We ran PET-OMAD-S (machine-learned potential) on a neutral gold-on-silicon antisite defect (Au$_{Si}$) in YAuSi [P6$_3$/mmc, No. 194] (supercell size: 24 atoms, reference: pure elements) and found that its formation energy is 1.08 eV.
We ran DFT (PBEsol) on a Mg$_3$Rh$_2$NiIn$_3$(10$\bar{1}$0) slab [P$\bar{6}$2m, No. 189] (t$_{film}$ = 19.6 Å) and found that its work function is 4.16 eV.
When AgCu$_2$Al$_3$In [Amm2, No. 38] is calculated with r2SCAN meta-GGA, the mean distance from In to its 12 nearest neighbours is 2.911 Å.
We ran WC on a copper dopant on an iron site (Cu$_{Fe}$) in Sr$_2$FeNiO$_6$ [Fm$\bar{3}$m, No. 225] (1/4 substitution) (remark: doubtful) and found that its spin polarisation near the Fermi level is -38.81 % and its net spin moment of the cell is 15.9 μB.
When a neutral ruthenium vacancy defect (Vac$_{Ru}$) (next to 4 Nb and 4 Ti) in Ti$_3$TaNb$_2$Ru$_6$ [P$\bar{3}$m1, No. 164] (calculated in a cell of 36 atoms) is calculated with optB86b-vdW, the density of states within about 0.4 eV of the Fermi level is 0.923 states/eV per atom.
When a phosphorus dopant on a selenium site (P$_{Se}$) (site 1 of 4) in 6R-tantalum diselenide (1/16 substitution) is calculated with r2SCAN+D3(BJ), the substitution energy is 0.87 eV.
When the (10-10) surface of MnCoGe [P63/mmc] (13.9 Å film) is calculated with r2SCAN meta-GGA (remark: doubtful), the surface energy is 1.77 J/m².
We ran HSE06+D3 on a 2D sheet of AgInP$_2$Se$_6$ [P$\bar{3}$1c, No. 163] (1 ML) and found that its ionization energy is 6.03 eV.
We ran r2SCAN meta-GGA on CdHg$_2$S$_3$ [Cmc2$_1$, No. 36] and found that its hole mass (harmonic mean over directions) is 0.161 m_e, its shear modulus (Hill average) is 15.42 GPa, its Young's modulus (Hill average) is 42.55 GPa, its Poisson's ratio (Hill average) is 0.380, its longitudinal speed of sound in a polycrystal is 3.497 km/s and its transverse speed of sound in a polycrystal is 1.540 km/s.
When a (110) thin film of Pb$_3$SnSe$_4$ (t$_{film}$ ≈ 12 Å, surface ∥ parent {100}_cubic, outermost Sn → Zn) is calculated with r2SCAN meta-GGA, the ionization energy is 4.19 eV.
We ran DFT (PBEsol) on a neutral silicon vacancy defect (Vac$_{Si}$) in Cu$_2$PdSiTe$_4$ [I$\bar{4}$2m, No. 121] (supercell size: 32 atoms, reference: pure elements) and found that its formation energy is 1.25 eV.
When Ag2Cr2SiS6 [C2/m] is calculated with r2SCAN+rVV10 (remark: not the ground state), the magnetic moment is 0.55 μB per atom.
When NaHgSe [C2/m, No. 12] is calculated with PET-OMat-S (machine-learned potential) (remark: without LO-TO splitting), the highest zone-center phonon is 224 cm⁻¹.
When a MgYPd$_4$Sn$_2$(10$\bar{1}$0) slab [R$\bar{3}$m, No. 166] (t$_{film}$ = 4.0 Å) is calculated with DFT (PBEsol), the surface energy is 1.26 J/m².
When a Mg$_3$Pd$_2$Ag$_3$(10$\bar{1}$0) slab [P$\bar{6}$2m, No. 189] (t$_{film}$ = 6.3 Å) is calculated with r2SCAN+SOC (remark: doubtful: it includes the strain energy of another functional's geometry), the surface energy is 1.26 J/m².
We ran r2SCAN+SOC on Hf$_2$Ni$_9$As [P4/mmm, No. 123] and found that its density of states within about 0.4 eV of the Fermi level is 0.439 states/eV per atom.